Computed values

When the band of the O-H stretch of OH bonded to two Al (the higher in wavenumber of 2 such; 3 modes per cell) at the reacting site before the step O-H* + Si(nPr)Cl3 → O-Si(nPr)Cl2* + HCl on (0001)-oriented α-Al2O3 with a hydroxylated surface (15.3 bridging OH sites/nm²) (1.4 nm² cell) is calculated with PBEsol (remark: not checked against measurements; rough, from few k-points), the per-cell infrared absorption intensity summed over x and y in the surface plane is 14 km/mol. We ran rev-vdW-DF2 on the band of the Si-O stretch of OH bonded to Si (mixed with the bend of OH bonded to Si; motion of the slab's own bonds; one mode per cell) at the reacting site before the step Hf-O-H* + Hf(NMe2)4 → Hf-O-Hf(NMe2)3* + HNMe2 (earlier: HfCl4 binds at O-H and loses Cl as HCl, then H2O replaces the grafted group's Cl with OH, releasing HCl (three times)) on α-cristobalite SiO2(101) surface with 4.9 single silanol groups per nm² (1.6 nm² cell) (remark: not checked against measurements) and found that its IR intensity per cell from the dynamic dipole normal to the surface is 55 km/mol. We ran PBEsol on the band of the twist of GeH2 bonded to Ge and Si (mixed with the wag of GeH2 bonded to Ge and Si; one mode per cell) at the reacting site after the step Ge2H6(g) → Ge2H5* + H* (at the two atoms of one dimer (bare Si and bare Si)) on Si(001)-(2×1) slab with the remaining surface sites passivated by hydrogen (2.4 nm² cell) (remark: not checked against measurements; the product may have lower forms; rough, from few k-points) and found that its per-cell infrared absorption intensity summed over x and y in the surface plane is 41 km/mol. When the band of the O-H stretch of weakly hydrogen-bonded OH bonded to Ga (one mode per cell) at the reacting site before the step O-H* + O-SiH2(NHtBu)* → (O)2SiH2* + tBuNH2 (earlier: SiH2(NHtBu)2 binds at O-H and loses NHtBu as tBuNH2) on OH-terminated amorphous InGaZnO4 (6.9 OH nm⁻²) (1.2 nm² cell) is calculated with PBEsol (remark: not checked against measurements; one small patch, and a learned potential made the glass; rough, from few k-points), the per-cell infrared absorption intensity summed over x and y in the surface plane is 160 km/mol. When the band of the antisymmetric N-H stretch of NH2 bonded to Hf (the higher in wavenumber of 2 such; one mode per cell) at the reacting site after the step N-H* + N-Hf(NH2)3* → (N)2Hf(NH2)2* + NH3 (earlier: HfCl4 binds at N-H and loses Cl as HCl, then NH3 replaces the grafted group's Cl with NH2, releasing HCl (three times)) on β-Si3N4(0001) with 6.0 NH2/nm² and 6.0 NH/nm² (1.5 nm² cell) is calculated with PBEsol (remark: not checked against measurements; the product may have lower forms), the IR intensity per cell from the dynamic dipole normal to the surface is 0.4 km/mol. We ran r2SCAN+rVV10 on the band of the bend of OH bonded to three Hf (the higher in wavenumber of 2 such; one mode per cell) at the reacting site after the step O-H* + O-MoO2Cl* → (O)2MoO2* + HCl (earlier: MoO2Cl2 binds at O-H and loses Cl as HCl) on OH-covered monoclinic HfO2(-111) (2.3 terminal OH nm⁻², 2.3 bridging OH nm⁻²) (1.3 nm² cell) (remark: not checked against measurements; other bonds also changed, which the equation doesn't show; the product may have lower forms) and found that its IR intensity per cell from the dynamic dipole normal to the surface is 0.7 km/mol. We ran r2SCAN+rVV10 on the band of the skeletal bend at CH bonded to two C and Ir (the 2nd highest in wavenumber of 4 such; one mode per cell) at the reacting site after the step RuCp2 → Ru(C5H5)* + C5H5* on Ir(111) with a (2×2) O adlayer at quarter-monolayer coverage in fcc hollows (1.0 nm² cell) (remark: not checked against measurements; the product may have lower forms) and found that its IR intensity per cell from the dynamic dipole normal to the surface is 0.1 km/mol.